DFT results

formula & case & theory & remark & σ_surf along the 6.46 Å cell vector (tension-positive convention) [N/m] & surface stress perpendicular to the 6.46 Å cell edge (tensile positive) [N/m] & absolute off-diagonal component of the surface stress tensor, with one axis along the 6.46 Å cell edge [N/m] \\
\hline
freestanding (10-10)-oriented film of wurtzite ZnO (P63mc, 6 cation layers thick) & 2×1 cell, with 1 × (O replaced by 2 F) on each face per 34 Å² cell & r2SCAN+rVV10 & not checked against measurements & 1.13 & -0.01 & 0.03 \\